DFT results

formula; symmetry; system; functional; remark; result
Na2ScO6I; R-3; -; HISS; -; calculated bandgap energy 5.25 eV
Ru₅Y₆Mg; No. 71; -; r2SCAN; -; mean atomic volume 20.4 Å^3/atom
(010)-oriented TiZrHf₂N₂ surface; No. 38; 7.5 Å film; r2SCAN+SOC; -; mean density of states in a window of roughly ±0.2 eV centred on EF 0.757 states/eV per atom
La3Ta2N6; I4/mmm; (101) surface, 11.9 Å film; HISS; doubtful: it includes the strain energy of another functional's geometry; surface formation energy 1.36 J/m^2
Sn₂Ge₃; No. 8; substitutional Si impurity at the Sn site (next to 3 Ge and 1 Sn), 1 in 12; PBEsol; -; mean density of states in a window of roughly ±0.4 eV centred on EF 0.105 states/eV per atom
Pt3Si; C2/m; (110) surface, 4.5 Å film; HISS; -; calculated bandgap energy 0.00 eV
BiLa₁₄Mg; No. 123; neutral missing La atom (site 2 of 5), 32-atom cell; HSE06; -; mean density of states in a window of roughly ±0.4 eV centred on EF 1.132 states/eV per atom
Ir₅TiMg₂B₂; No. 127; substitutional Zr impurity at the Ti site, 1 in 4; HSE06; doubtful; mean density of states in a window of roughly ±0.4 eV centred on EF 0.170 states/eV per atom
NiIrSe₄; No. 12; substitutional Cl impurity at the Se site (next to 2 Ir and 1 Ni), 1 in 24; rVV10; -; mean density of states in a window of roughly ±0.4 eV centred on EF 0.504 states/eV per atom
RaCa2Sb2; P-3m1; (10-11) surface, 11.9 Å film; HISS+SOC; -; IP 3.78 eV
TiTa6W; Pm-3; Hf substituting for Ti, 1 in 4; r2SCAN; -; "a-axis lattice constant 5.246 Å; average distance from the impurity site to the 12 nearest atoms 2.983 Å; change in average atomic volume 0.801 %"
IrTa; -; film, in (101) orientation,, about 11 Å thick ({210} on the underlying cubic axes), with Co for the outermost Ir; PBEsol; -; electron work function 4.64 eV
ZnAgSr₂; No. 123; -; SevenNet-l3i5 (machine-learned potential); -; "Hill-averaged shear modulus GH 14.15 GPa; E_Hill 35.25 GPa; elastic stiffness coefficient c11 42.99 GPa; elastic stiffness coefficient c12 12.97 GPa; elastic stiffness coefficient c13 13.30 GPa; elastic stiffness coefficient c33 42.93 GPa"
Ti₅HfC₂N₄; No. 25; substitutional Mn impurity at the Ti site (site 5 of 5), 1 in 20; HSE06; -; "mean density of states in a window of roughly ±0.4 eV centred on EF 0.252 states/eV per atom; spin polarization near the Fermi level -5.10 %; net magnetic moment of the simulation cell (spin only) 4.111 μB; largest single-site spin moment (m_max) 4.179 μB"
BaScTe3; C2/m; -; PBEsol; -; "isotropic aggregate VS 1.553 km/s; θD from the mean sound velocity 157.6 K"
Rb2PdF3Cl; Amm2; -; vdW-DF3-opt1; -; calculated lowest direct band-gap energy E_dir 1.729 eV
FeLa₂LiO₆; No. 148; -; SCAN0; not the ground state; "calculated width of the largest electronic gap close to EF 3.162 eV; calculated E_LUMO − E_HOMO 3.162 eV; largest single-site spin moment (m_max) 2.906 μB"
BaNbP2O8; C2/m; Cl substituting for O (site 2 of 3), 1 in 24; r2SCAN; doubtful: the average over energy may be far from the value at the Fermi level itself, and can even change the other way; mean density of states in a window of roughly ±0.4 eV centred on EF 0.484 states/eV per atom
HfTaW2Si2; Fmm2; -; PBEsol; -; E_f -0.42 eV atom⁻¹
PtHf₂Se₃Te₃; No. 8; free-standing 2D crystal, 2 layers; r2SCAN+D3(BJ)+SOC; doubtful: the cells may differ in a second way, such as a distortion that only some of them made, so their differences needn't come from the stated change; IP 4.68 eV
Co₃W; No. 59; -; PBEsol+DMFT; -; "largest paramagnetic-state d-shell local moment at long times 0.376 μB; largest instantaneous d-shell magnetic moment 1.481 μB; m*/m_band 1.562"
tetragonal NbLaO₄; -; substitutional Zn impurity at the Nb site, 1 in 10; r2SCAN; -; "a-axis lattice constant 5.407 Å; lattice parameter c 11.65 Å; average distance from the impurity site to the 4 nearest atoms 1.920 Å; change in average atomic volume 0.227 %"
Ni₂SrGe; No. 166; -; PBEsol; -; mean atomic volume 18.6 Å^3/atom
Cu4AlGa3O8; C2/m; -; r2SCAN; -; mean atomic volume 10.7 Å^3/atom
Pt₄S₅Te₃; No. 6; free-standing 2D crystal, 1 layer; r2SCAN+D3(BJ); doubtful; IP 5.12 eV
CsPSSe2; Immm; -; PBEsol; -; "Hill-averaged shear modulus GH 4.92 GPa; E_Hill 12.36 GPa; VRH Poisson's ratio 0.258; longitudinal wave speed cL in a polycrystal 2.019 km/s; isotropic aggregate VS 1.154 km/s"
(110)-oriented ZnCoIr₂ surface; No. 99; 7.6 Å film; PBEsol+DMFT; -; "largest paramagnetic-state d-shell local moment at long times 0.877 μB; largest instantaneous d-shell magnetic moment 1.617 μB; m*/m_band 1.640"
(311)-oriented Pt surface; -; 4.7 Å film; LDA; -; mean density of states in a window of roughly ±0.2 eV centred on EF 1.500 states/eV per atom
(100)-oriented CuLa₃ surface; No. 62; 7.0 Å film; HSE06; -; calculated bandgap energy 0.00 eV
(100)-oriented SnZrO₄ surface; No. 119; 4.0 Å film; PBEsol; -; IP 7.78 eV
(010)-oriented Sr₂SiO₄ surface; No. 11; 14.2 Å film; SCAN+rVV10; -; E_vac − E_CBM 1.64 eV
Sn₃AuTe₄; No. 160; -; LDA; -; mean density of states in a window of roughly ±0.4 eV centred on EF 0.387 states/eV per atom